First-principles data

formula & symmetry & case & functional & remark & result \\
\hline
magnesium cadmium selenide Mg₂Cd₃Se₅ & R-3m & applied [1-100]–[11-20] shear of +3.6% & DFT (PBEsol) & - & strain energy per atom 3.244 meV per atom; tangential stress 1.340 GPa \\
Ca₃As₂P & P-62m & uniaxial ε_[0001] = +1.5%, ε⊥ = 0 & r2SCAN meta-GGA & - & strain energy per atom 1.873 meV per atom; σ_uniaxial (tensile > 0) 1.534 GPa \\
lithium rhodium sulfide LiRhS₂ & P-3m1 & applied [0001]–[1-100] shear of +4.5% & r2SCAN meta-GGA & - & strain energy per atom 3.149 meV per atom; tangential stress 1.410 GPa \\
wurtzite beryllia & - & -1% isotropic strain within the (10-10) plane & rMS-RPBEl & - & strain energy per atom 2.203 meV per atom; mean biaxial stress (tension positive) -4.963 GPa \\
Ag₂GaBSSe₃ & P1 & +2% isotropic strain within the (001) plane & r2SCAN+D3(BJ)-ATM & - & strain energy per atom 3.279 meV per atom; mean biaxial stress (tension positive) 1.251 GPa \\
CsRbH2S2 & Pm & +1.5% biaxial strain in the (100) plane & DFT (PBEsol) & - & strain energy per atom 0.679 meV per atom; mean biaxial stress (tension positive) 0.263 GPa \\
LiNbO3-type zinc metatitanate & R3c & +3% isotropic strain within the (0001) plane & DFT (PBEsol) & - & strain energy per atom 20.95 meV per atom; mean biaxial stress (tension positive) 10.72 GPa \\
cesium calcium iodide Cs₂CaI₄ & I4/mmm & +0.8% isotropic strain within the (001) plane & r2SCAN meta-GGA & - & strain energy per atom 0.566 meV per atom; mean biaxial stress (tension positive) 0.214 GPa \\
KGeO₆I & P312 & uniaxial ε_[1-100] = +2.4%, ε⊥ = 0 & optB88-vdW & - & strain energy per atom 4.498 meV per atom; σ_uniaxial (tensile > 0) 3.792 GPa \\
sodium iridium telluride NaIrTe₂ & P6₃/mmc & +1.5% isotropic strain within the (0001) plane & r2SCAN meta-GGA & - & strain energy per atom 4.876 meV per atom; mean biaxial stress (tension positive) 1.972 GPa \\
SnSi₄Ge₂C & Pm & biaxially strained by +2% in the (001) plane, cell otherwise fixed & PET-OMAD-S (machine-learned potential) & - & strain energy per atom 8.827 meV per atom; mean biaxial stress (tension positive) 3.534 GPa \\
tin silicide SnSi₂ & I-4m2 & -1% isotropic strain within the (001) plane & PET-OMat-S (machine-learned potential) & - & strain energy per atom 1.785 meV per atom; mean biaxial stress (tension positive) -1.149 GPa \\
alpha-cristobalite germanium oxide & P4₁2₁2 & +1% isotropic strain within the (110) plane & PET-OMAD-S (machine-learned potential) & - & strain energy per atom 0.342 meV per atom; mean biaxial stress (tension positive) 0.389 GPa \\
magnesium cadmium zinc sulfide MgCdZnS₃ & P3m1 & -2.4% isotropic strain within the (0001) plane & DFT (PBEsol) & - & strain energy per atom 9.393 meV per atom; mean biaxial stress (tension positive) -2.740 GPa \\
Mg₂Al₂Te₄Se & P-3m1 & uniaxial ε_[1-100] = +1%, ε⊥ = 0 & r2SCAN+D3(BJ) & - & strain energy per atom 0.677 meV per atom; σ_uniaxial (tensile > 0) 0.761 GPa \\
Al₃P₂As & Imm2 & +1.5% isotropic strain within the (100) plane & DFT (PBEsol) & - & strain energy per atom 4.850 meV per atom; mean biaxial stress (tension positive) 2.434 GPa \\
FeCu2Ga4 & I4/mmm & -1% biaxial strain in the (100) plane & MACE-MPA-0 (machine-learned potential) & - & strain energy per atom 1.864 meV per atom; mean biaxial stress (tension positive) -2.109 GPa \\
InB4NAs4 & R3m & -1.2% biaxial strain in the (10-10) plane & DFT (PBEsol) & - & strain energy per atom 4.191 meV per atom; mean biaxial stress (tension positive) -4.066 GPa \\
wurtzite gallium(III) nitride & - & +2% isotropic strain within the (10-10) plane & PET-OMat-S (machine-learned potential) & - & strain energy per atom 10.73 meV per atom; mean biaxial stress (tension positive) 7.020 GPa \\
velikite (Cu₂HgSnS₄) & - & biaxially strained by +1.5% in the (001) plane, cell otherwise fixed & DFT (PBEsol) & - & strain energy per atom 4.507 meV per atom; mean biaxial stress (tension positive) 2.235 GPa \\
Ga₂Al₃P₃As₂ & R3m & -0.5% isotropic strain within the (0001) plane & DFT (PBEsol) & - & strain energy per atom 0.595 meV per atom; mean biaxial stress (tension positive) -0.902 GPa \\
Y₃Ru₂In intermetallic & P4/mmm & -1% isotropic strain within the (110) plane & SevenNet-l3i5 (machine-learned potential) & - & strain energy per atom 0.959 meV per atom; mean biaxial stress (tension positive) -0.695 GPa \\
TeO₂ (tellurium(IV) oxide) & C2 & -1.5% isotropic strain within the (100) plane & DFT (PBEsol) & doubtful: it relaxed to a cell whose proportions differ from the given one's by over 8% & strain energy per atom 1.554 meV per atom; mean biaxial stress (tension positive) -1.121 GPa \\
LiZrPtIn intermetallic & F-43m & +1% isotropic strain within the (001) plane & MACE-MPA-0 (machine-learned potential) & - & strain energy per atom 1.839 meV per atom; mean biaxial stress (tension positive) 1.689 GPa \\
vanadium cobalt silicide VCoSi & F-43m & biaxially strained by +2.4% in the (001) plane, cell otherwise fixed & DFT-LDA & - & strain energy per atom 21.77 meV per atom; mean biaxial stress (tension positive) 11.05 GPa \\
Ag2In & Cmcm & +1.5% biaxial strain in the (001) plane & HSE06 hybrid DFT & doubtful & strain energy per atom 2.883 meV per atom \\
Zn₅S₂Se₂Te & R3m & biaxially strained by +3% in the (10-10) plane, cell otherwise fixed & DFT (PBEsol) & - & strain energy per atom 17.72 meV per atom; mean biaxial stress (tension positive) 3.996 GPa \\
magnesium zinc tin arsenide MgZnSn₂As₄ & I-4 & +2% isotropic strain within the (100) plane & DFT (PBEsol) & - & strain energy per atom 4.450 meV per atom; mean biaxial stress (tension positive) 1.314 GPa \\
tin titanium oxide SnTiO₃ & P2₁/m & -1.2% isotropic strain within the (010) plane & rVV10 & - & strain energy per atom 1.139 meV per atom; mean biaxial stress (tension positive) -1.055 GPa \\
copper bismuth tungsten oxide CuBiW₂O₈ & P1 & biaxially strained by +1% in the (001) plane, cell otherwise fixed & r2SCAN meta-GGA & - & strain energy per atom 2.251 meV per atom; mean biaxial stress (tension positive) 2.655 GPa \\
copper silver chloride Cu₃AgCl₄ & I-42m & -0.8% isotropic strain within the (001) plane & r2SCAN meta-GGA & - & strain energy per atom 0.167 meV per atom; mean biaxial stress (tension positive) -0.161 GPa \\
D022 TaPd3 & I4/mmm & -1.5% biaxial strain in the (001) plane & EAM (force field) & doubtful: it relaxed to a cell whose proportions differ from the given one's by over 8% & strain energy per atom 4.892 meV per atom; mean biaxial stress (tension positive) -3.588 GPa \\